Within DFT (r2SCAN), 2H-LiTaSe<sub>2</sub> is found to have a bulk modulus B<sub>0</sub> of 75 GPa.
SrIr<sub>2</sub>GeAs (No. 129) was studied in DFT (r2SCAN), where its bulk modulus B<sub>0</sub> equals 68 GPa.
Within r²SCAN+rVV10, TlGeTe<sub>3</sub> (No. 148) is found to have a bulk modulus B<sub>0</sub> of 25 GPa.
Within DFT-PBE, cubic K2SiF6 (Fm-3m) is found to have a bulk modulus B<sub>0</sub> of 19 GPa.
dolomite-type BaTi(BO<sub>3</sub>)<sub>2</sub> was studied in r²SCAN+rVV10, where its bulk modulus B<sub>0</sub> equals 111 GPa.
Within r²SCAN+rVV10, Li<sub>2</sub>Ti<sub>2</sub>MoOF<sub>14</sub> (No. 88) is found to have a bulk modulus B<sub>0</sub> of 31 GPa.
Within DFT (r2SCAN), tetragonal V4FeZnB4 (P4/m, no. 83) is found to have a bulk modulus B<sub>0</sub> of 246 GPa.
Within DFT (r2SCAN), Ti<sub>2</sub>MnSi<sub>6</sub> (No. 21) is found to have a bulk modulus B<sub>0</sub> of 136 GPa.